{"compound": "Fe5Ni7", "space_group": "No. 65", "method": "MACE-MPA-0 (machine-learned potential)", "remark": "without LO-TO splitting", "top optical phonon [cm-1]": 244}
{"compound": "Ti2Co4Al3", "space_group": "No. 164", "method": "SevenNet-l3i5 (machine-learned potential)", "remark": "without LO-TO splitting", "top optical phonon [cm-1]": 366}
{"compound": "Mo2OsTe4", "space_group": "P-1", "method": "PET-OMat-S (machine-learned potential)", "remark": "without LO-TO splitting", "top optical phonon [cm-1]": 274}
{"compound": "Ir3Pd5", "space_group": "No. 15", "method": "PET-MAD-S 1.6 (machine-learned potential)", "remark": "without LO-TO splitting", "top optical phonon [cm-1]": 230}
{"compound": "V2MoSe8", "space_group": "No. 35", "method": "PET-OMAD-S (machine-learned potential)", "remark": "without LO-TO splitting", "top optical phonon [cm-1]": 455}
{"compound": "Bi2LaGaO6", "space_group": "No. 146", "method": "MACE-MPA-0+D3(BJ) (machine-learned potential)", "remark": "without LO-TO splitting", "top optical phonon [cm-1]": 571}
{"compound": "Co4CuNiAl2", "space_group": "No. 65", "method": "MACE-MPA-0 (machine-learned potential)", "remark": "without LO-TO splitting", "top optical phonon [cm-1]": 320}
{"compound": "distorted-rutile niobium dioxide", "space_group": "No. 88", "method": "HSE06", "remark": "without LO-TO splitting", "top optical phonon [cm-1]": 834}
{"compound": "ordered Ga0.5Al0.5Sb", "space_group": "No. 8", "method": "MACE-MPA-0 (machine-learned potential)", "remark": "without LO-TO splitting", "top optical phonon [cm-1]": 201}
{"compound": "Au5Zn4Ge", "space_group": "No. 123", "method": "HSE06", "remark": "without LO-TO splitting", "top optical phonon [cm-1]": 158}
{"compound": "MnIr2Al4", "space_group": "No. 166", "method": "GGA-PBEsol", "remark": "without LO-TO splitting", "top optical phonon [cm-1]": 376}
{"compound": "rhombohedral Gd6UO12", "method": "MACE-MPA-0 (machine-learned potential)", "remark": "without LO-TO splitting", "top optical phonon [cm-1]": 661}
{"compound": "CdZrO3 (cadmium zirconate)", "space_group": "No. 148", "method": "MACE-MPA-0 (machine-learned potential)", "remark": "without LO-TO splitting", "top optical phonon [cm-1]": 595}
{"compound": "HfPd2Te3Se3", "space_group": "No. 156", "method": "MACE-MPA-0 (machine-learned potential)", "remark": "without LO-TO splitting", "top optical phonon [cm-1]": 189}
{"compound": "PbSiCl6", "space_group": "Fm-3m", "method": "PET-MAD-S 1.6 (machine-learned potential)", "remark": "without LO-TO splitting", "top optical phonon [cm-1]": 357}
{"compound": "NiRu4Al5", "space_group": "No. 156", "method": "PET-OMat-S (machine-learned potential)", "remark": "without LO-TO splitting", "top optical phonon [cm-1]": 358}
{"compound": "AlB2-type chromium diboride", "system": "biaxial ε_∥ = +3%, (0001) plane", "method": "LDA", "remark": "without LO-TO splitting", "top optical phonon [cm-1]": 842}
{"compound": "In5GaAl2N4As4", "space_group": "Pm", "method": "PET-MAD-S 1.6 (machine-learned potential)", "remark": "without LO-TO splitting", "top optical phonon [cm-1]": 700}
{"compound": "Sn2HfS6", "system": "freestanding sheet", "method": "r²SCAN", "remark": "without LO-TO splitting", "top optical phonon [cm-1]": 349}
{"compound": "CoPdSi2", "space_group": "No. 99", "method": "MACE-MPA-0 (machine-learned potential)", "remark": "without LO-TO splitting", "top optical phonon [cm-1]": 330}
{"compound": "Zr4PSe5", "space_group": "No. 12", "method": "GGA-PBEsol", "remark": "without LO-TO splitting", "top optical phonon [cm-1]": 397}
{"compound": "Sr4In2C", "space_group": "No. 141", "method": "MACE-MPA-0 (machine-learned potential)", "remark": "without LO-TO splitting", "top optical phonon [cm-1]": 324}
{"compound": "LaRhH6", "space_group": "No. 166", "method": "HSE06", "remark": "without LO-TO splitting", "top optical phonon [cm-1]": 2024}
{"compound": "HfSeBr2", "space_group": "R3m", "method": "LDA", "remark": "doubtful: it relaxed to a cell whose proportions differ from the given one's by over 8%; without LO-TO splitting", "top optical phonon [cm-1]": 298}
{"compound": "MgTi3Co4", "space_group": "No. 166", "method": "EAM (force field)", "remark": "without LO-TO splitting", "top optical phonon [cm-1]": 356}
{"compound": "FeAlGe", "space_group": "No. 131", "method": "GGA-PBEsol", "remark": "without LO-TO splitting", "top optical phonon [cm-1]": 412}
{"compound": "SnGe4Se3Te2", "space_group": "No. 107", "method": "MACE-MPA-0 (machine-learned potential)", "remark": "without LO-TO splitting", "top optical phonon [cm-1]": 195}
{"compound": "Sr3Mn2O5", "space_group": "No. 65", "method": "SevenNet-l3i5 (machine-learned potential)", "remark": "without LO-TO splitting", "top optical phonon [cm-1]": 400}
{"compound": "HgMg2S2Te", "space_group": "No. 156", "method": "PET-OMAD-S (machine-learned potential)", "remark": "without LO-TO splitting", "top optical phonon [cm-1]": 364}
{"compound": "C18H10Te4", "space_group": "No. 2", "method": "rVV10", "remark": "without LO-TO splitting", "top optical phonon [cm-1]": 3128}
{"compound": "C18Br6", "space_group": "No. 43", "system": "at 1.5 GPa", "method": "r2SCAN+D3(BJ)", "remark": "without LO-TO splitting", "top optical phonon [cm-1]": 2227}
{"compound": "Sn4Cd2S3Te3", "space_group": "No. 10", "method": "SevenNet-l3i5 (machine-learned potential)", "remark": "without LO-TO splitting", "top optical phonon [cm-1]": 222}